First-principles data

Calculations on the (11-20) surface plane of hafnium lead carbide MAX phase (thickness t = 6.7 Å) with r²SCAN yield a surface energy of 1.98 J/m2.
With MACE-MPA-0 (machine-learned potential), we obtain for the (001) surface plane of orthorhombic Au$_{2}$Ag$_{3}$ (space group No. 71) (thickness t = 14.3 Å) a surface energy of 0.84 J/m2.